{"compound": "PbUO4", "space_group": "Pbcm", "method": "r2SCAN meta-GGA", "mean phonon frequency (Pb) [cm-1]": 65, "mean phonon frequency (U) [cm-1]": 158, "mean phonon frequency (O) [cm-1]": 342}
{"compound": "Ba3FeIr2O9", "space_group": "P63/mmc", "method": "r2SCAN+U", "mean phonon frequency (Ba) [cm-1]": 99, "mean phonon frequency (Fe) [cm-1]": 210, "mean phonon frequency (Ir) [cm-1]": 189, "mean phonon frequency (O) [cm-1]": 383}
{"compound": "Zn₃MgSe₄", "space_group": "No. 215", "method": "r2SCAN meta-GGA", "mean phonon frequency (Mg) [cm-1]": 261, "mean phonon frequency (Zn) [cm-1]": 143, "mean phonon frequency (Se) [cm-1]": 154}
{"compound": "Ni2Si(P2O7)2", "space_group": "C2/c", "method": "r2SCAN+U", "mean phonon frequency (Ni) [cm-1]": 205, "mean phonon frequency (Si) [cm-1]": 616, "mean phonon frequency (P) [cm-1]": 649, "mean phonon frequency (O) [cm-1]": 542}